| Crystal | Case | Method | Remark | O 1s binding energy shift without final-state effects, relative to the O average in the defect-free film [eV] | O 1s BE shift (initial state only, same atom, defective minus pristine) [eV] |
|---|---|---|---|---|---|
| amorphous InGaZnO4 (cooled at 270 K/ps) | O atom (bonded to 2 In and 2 Zn; to 2 In and 1 Zn without the defect; 3.38 Å from the defect) at an O vacancy (charge +2; the missing O was bonded to 1 In, 1 Ga and 2 Zn; nearest metals Ga at 2.2 Å, In at 2.4 Å, Zn at 2.7 Å, Zn at 2.9 Å and Ga at 3.3 Å) | DFT (r2SCAN) | not checked against measurements; a learned potential made the glass; without the cell's charged background, about 0.2 eV higher per unit of positive charge; with the core hole its sign may differ | 0.14 | 0.24 |